formula; symmetry; system; experiment; method; remark; result
orthorhombic Cu2SiS3; Cmc21, orthorhombic; Zn_Cu defect, 1 in every 12 substituted; undoped Cu2SiS3 (phase not stated): band gap 2.56 eV; CAM-B3LYP; doubtful; computed widest gap near the Fermi level 3.597 eV
(100) tetragonal SrAu2P surface; I-4m2, tetragonal; 6.5 Å thick film; -; BEEF-vdW; -; work function 3.9 eV
tetragonal BaRhIrSn2; P4/nmm, tetragonal; -; -; r2SCAN+SOC; -; density of states within about 0.4 eV of the Fermi level 0.633 states/eV per atom
tetragonal RbLiBr2; P4/nmm, tetragonal; -; -; WC; doubtful: it includes the strain energy of another functional's geometry; formation energy -1.7 eV per atom
monoclinic Sr3Al2Si2; C2/m, monoclinic; Cd_Al defect, 1 in every 10 substituted; -; r2SCAN+SOC; doubtful: it includes the strain energy of another functional's geometry; substitution energy 0.2 eV
Ag3Cu; P4/nmm; neutral Cu interstitial, 32-atom cell; -; r2SCAN+SOC; -; density of states within about 0.4 eV of the Fermi level 0.267 states/eV per atom
α-Sn; Fd-3m; Lu substituting for Sn, 1 in 32; -; DFT-PBEsol; doubtful; substitution energy 1.0 eV
tetragonal PtPdAgGa; P4mm, tetragonal; V_Ga^{0} defect, cell size N_atoms = 32; -; optB88-vdW; -; density of states within about 0.4 eV of the Fermi level 0.275 states/eV per atom
rhombohedral Y3Sc3In2N8; R-3m, rhombohedral; C_N defect (site 3 of 4), 1 in every 24 substituted; -; sX-LDA; -; "computed gap between filled and empty levels 0.534 eV; net spin moment of the cell 1 μB; largest spin moment on one atom 0.383 μB"
hexagonal Mg15Si; P-6m2, hexagonal; N_i^{0} defect, cell size N_atoms = 48; -; DFT-PBEsol; -; density of states within about 0.4 eV of the Fermi level 0.396 states/eV per atom
tetragonal Co2Ag5Al; P4mm, tetragonal; -; -; DFT-PBEsol; -; "density of states within about 0.4 eV of the Fermi level 0.761 states/eV per atom; spin polarisation near the Fermi level -36.71 %; largest spin moment on one atom 1.728 μB"
NiAs-type MgTe; -; Sn_Te defect, 1 in every 36 substituted; -; DFT-PBEsol; doubtful; substitution energy 3.0 eV